compound & symmetry & functional & remark & result \\
\hline
(221)-oriented Al4Zr3O12 surface & P4/nbm & DFT (r2SCAN) & - & E_vac − E_VBM 6.87 eV \\
WMoS4 & P-6m2 & HSE06+D3 & - & cell volume per atom 16.7 Å^3/atom \\
TbInF4 & Cm & hybrid DFT (HSE06) & 4f levels left out & calculated Eg 3.36 eV \\
CuScSe2 & C2/m & DFT (r2SCAN) & - & formation energy per atom -1.26 eV per atom \\
(110)-oriented MgCoCrS4 surface & Imma & DFT (r2SCAN) & may be polar & surface energy 0.82 J m⁻² \\
W3Sb & Pm-3n & r2SCAN+rVV10 & - & crystallographic density Dx 16.86 g/cc; atomisation energy per atom 6.48 eV per atom; total density of states (TDOS) at EF 0.561 per eV per atom \\
BeAl2C2 & P-4m2 & DFT (r2SCAN) & - & formation energy per atom -0.11 eV per atom \\
NiMn5O12 & Cmmm & r2SCAN+U & - & cell volume per atom 9.1 Å^3/atom \\